Computed values

Q: What does DFT (r2SCAN) give for a neutral vacancy on the fluorine sublattice in RbGeFBr2 [P21/m] (40 atoms per supercell)?
A: The net spin moment of the cell is 1 μB and the largest spin moment on one atom is 0.379 μB.

Q: What does DFT (PBEsol) give for a neutral arsenic antisite on the aluminum site (site 1 of 3) in Al3Ga4As6Sb [Cm] (56 atoms per supercell) (remark: doubtful)?
A: The net spin moment of the cell is 0.133 μB and the largest spin moment on one atom is 0.014 μB.

Task: estimate the DFT-LDA result for tin incorporated on the arsenic sublattice in Zn3AsCl3 [Pm] (1/4 substitution) (remark: doubtful).
Answer: net spin moment of the cell 0.321 μB and largest spin moment on one atom 0.114 μB

Q: What does DFT (PBEsol) give for a neutral gallium antisite on the iron site in Ga4Fe4Y3 [I-42m] (33 atoms per supercell) (remark: doubtful)?
A: The net spin moment of the cell is 10.29 μB.

Task: estimate the DFT (PBEsol) result for a neutral vacancy on the rubidium sublattice in Zn3Rb2O4 [C2/c] (36 atoms per supercell) (remark: doubtful).
Answer: net spin moment of the cell 0.368 μB and largest spin moment on one atom 0.029 μB

Task: estimate the hybrid DFT (HSE06) result for a neutral vacancy on the cobalt sublattice (site 1 of 4) in Co8MoNb2Ta [Cm] (36 atoms per supercell) (remark: doubtful: the cells may be in different spin or electronic states, so their differences needn't come from the stated change).
Answer: net spin moment of the cell 51.6 μB and largest spin moment on one atom 2.195 μB

Q: What does optB88-vdW give for a neutral Sc vacancy (site 2 of 2) in Sc2GaAl2N5 [R3m] (40-atom cell) (remark: doubtful)?
A: The net spin moment of the cell is 0.966 μB.

Task: estimate the DFT (r2SCAN) result for a neutral fluorine interstitial in α-cristobalite beryllium difluoride [P41212] (48 atoms per supercell).
Answer: net spin moment of the cell 1 μB and largest spin moment on one atom 0.325 μB

Task: estimate the optB88-vdW result for Sb substituting for Si (site 2 of 2) in HfSiC2 [P63mc] (1 in 12) (remark: doubtful).
Answer: net spin moment of the cell 0.122 μB and largest spin moment on one atom 0.015 μB

Task: estimate the DFT (r2SCAN) result for Li4Mn2Br7Cl [Imm2] (middle pair).
Answer: net spin moment of the cell 20 μB, largest spin moment on one atom 4.607 μB and interaction energy of the pair (negative for attraction) -0.014 eV

Q: What does hybrid DFT (HSE06) give for lanthanum incorporated on the barium sublattice (12-fold site) in Cu2Mg2Ba3Sb4 [P-3m1] (1/12 substitution) (remark: doubtful)?
A: The net spin moment of the cell is 0.500 μB and the largest spin moment on one atom is 0.073 μB.

Q: What does v2-sregTM give for lead incorporated on the yttrium sublattice in AlYN2 [Pna21] (1/8 substitution)?
A: The net spin moment of the cell is 0.998 μB and the largest spin moment on one atom is 0.194 μB.

Q: What does r²SCAN+rVV10 give for a neutral vacancy on the zinc sublattice (next to 2 S and 2 Se) in Zn2MgS2Se [Cm] (36 atoms per supercell)?
A: The net spin moment of the cell is 1.955 μB and the largest spin moment on one atom is 0.341 μB.

Q: What does DFT-LDA give for Co substituting for Al (site 2 of 2) in D022 NbAl3 [I4/mmm] (1 in 27) (remark: doubtful)?
A: The net spin moment of the cell is 1.275 μB.

Task: estimate the DFT-LDA result for a neutral hydrogen interstitial in ScGe2TaO8 [I-4m2] (24 atoms per supercell).
Answer: net spin moment of the cell 0.972 μB

Task: estimate the TASK result for a neutral vacancy on the vanadium sublattice (site 1 of 2) in V2HfCaO8 [I-4m2] (36 atoms per supercell).
Answer: net spin moment of the cell 3 μB and largest spin moment on one atom 0.813 μB

Task: estimate the r²SCAN+rVV10 result for Co substituting for Pt in PtN2O2 [R-3m] (1 in 7).
Answer: net spin moment of the cell 5 μB and largest spin moment on one atom 3.068 μB

Task: estimate the r²SCAN+rVV10 result for antimony incorporated on the iron sublattice in L21 AlFeCo2 (1/8 substitution).
Answer: net spin moment of the cell 37.05 μB and largest spin moment on one atom 2.986 μB

Task: estimate the DFT (r2SCAN) result for titanium incorporated on the barium sublattice in K2NiF4-type ZrBa2O4 (1/10 substitution) (remark: doubtful: the moment doesn't fit the electron count, so bands are partly filled on this k-mesh).
Answer: net spin moment of the cell 1.778 μB and largest spin moment on one atom 1.003 μB

Task: estimate the DFT (PBEsol) result for a neutral vacancy on the nitrogen sublattice in InTiHf2N [P4/mmm] (30 atoms per supercell) (remark: doubtful: the moment doesn't fit the electron count, so bands are partly filled on this k-mesh).
Answer: net spin moment of the cell 2.332 μB and largest spin moment on one atom 0.211 μB

Task: estimate the DFT (r2SCAN) result for a neutral vacancy on the indium sublattice in InZnNO [Pca21] (32 atoms per supercell).
Answer: net spin moment of the cell 3 μB and largest spin moment on one atom 0.708 μB

Task: estimate the rVV10 result for Cu substituting for Mn (next to 3 Br and 3 Cl) in Mn2Cl2BrI [Cm] (1 in 8) (remark: doubtful: the moment doesn't fit the electron count, so bands are partly filled on this k-mesh).
Answer: net spin moment of the cell 4.343 μB and largest spin moment on one atom 4.449 μB

Task: estimate the r²SCAN+D3(BJ)-ATM result for Ag substituting for Cd (site 2 of 2) in Cd2ZnSe3 [P3m1] (1 in 8) (remark: doubtful: the moment doesn't fit the electron count, so bands are partly filled on this k-mesh).
Answer: net spin moment of the cell 0.556 μB and largest spin moment on one atom 0.087 μB

Q: What does WC give for arsenic incorporated on the oxygen sublattice in lithia [Fm-3m] (1/16 substitution)?
A: The net spin moment of the cell is 1 μB and the largest spin moment on one atom is 0.257 μB.

Task: estimate the LAK result for bismuth incorporated on the tellurium sublattice (site 4 of 4) in HgCd5S2Te4 [P3m1] (1/12 substitution) (remark: doubtful: the moment doesn't fit the electron count, so bands are partly filled on this k-mesh).
Answer: net spin moment of the cell 0.556 μB and largest spin moment on one atom 0.138 μB

Q: What does DFT (r2SCAN) give for tungsten incorporated on the barium sublattice in rhombohedral TaBiBa2O6 (1/6 substitution)?
A: The net spin moment of the cell is 2 μB and the largest spin moment on one atom is 1.126 μB.

Q: What does DFT-LDA give for sulfur incorporated on the bromine sublattice in Cs3Cl2Br [P-3m1] (1/4 substitution)?
A: The net spin moment of the cell is 1.001 μB and the largest spin moment on one atom is 0.490 μB.

Task: estimate the rVV10 result for W substituting for Bi (next to 3 S) in Bi3Te2S [P-3m1] (4.17% W) (remark: doubtful: the moment doesn't fit the electron count, so bands are partly filled on this k-mesh).
Answer: net spin moment of the cell 1.222 μB and largest spin moment on one atom 0.507 μB

Task: estimate the DFT (r2SCAN) result for gallium incorporated on the titanium sublattice in TiAg2BaF8 [P2/m] (1/4 substitution).
Answer: net spin moment of the cell 1 μB and largest spin moment on one atom 0.118 μB

Q: What does vdW-DF-cx give for iron incorporated on the nickel sublattice (site 2 of 2) in nickel orthovanadate [Cmce] (1/6 substitution)?
A: The net spin moment of the cell is 14 μB and the largest spin moment on one atom is 3.719 μB.

Task: estimate the DD-RSH-CAM result for tin incorporated on the selenium sublattice (site 1 of 2) in ε-indium(II) selenide [P-6m2] (1/16 substitution) (remark: doubtful).
Answer: net spin moment of the cell 2 μB and largest spin moment on one atom 0.575 μB

Task: estimate the PBEsol+U result for niobium incorporated on the molybdenum sublattice in Mo3Ni2O8 [P63mc] (1/6 substitution) (remark: doubtful: the cells may differ in a second way, such as a distortion that only some of them made, so their differences needn't come from the stated change).
Answer: net spin moment of the cell 9 μB